Calculated properties

We ran DFT-r2SCAN on the lutetium scandium zinc silicide Lu₅ScZn₅Si in Cmm2, #35 and found that its ρ is 8.739 g/cm³, its average nearest-neighbor distance is 2.922 angstrom, its cell parameter a is 4.846 angstrom, its b is 14.61 angstrom, its c is 6.843 angstrom and its mean separation ⟨d⟩ between scandium and its 8 closest neighbors is 2.971 angstrom.
We ran DFT-PBEsol on the Ir-Cu-Al-Ga compound Ir₈Cu₂Al₅Ga in Amm2, #38 and found that its enthalpy of formation is -0.61 eV atom⁻¹.
When a (110) film of SrCaAuAg (about 8 Å thick, with Cu for the outermost Ag) is calculated with PBEsol+D3(BJ), the density of states within about 0.2 eV of the Fermi energy is 0.655 states/eV per atom.
We ran DFT-r2SCAN on tin at the hafnium position (site 2 of 2) in hafnium titanium nitride Hf₃Ti₂N₅ in I4/mmm, #139 (1 in 15) (remark: doubtful) and found that its energy of substitution is 6.66 eV.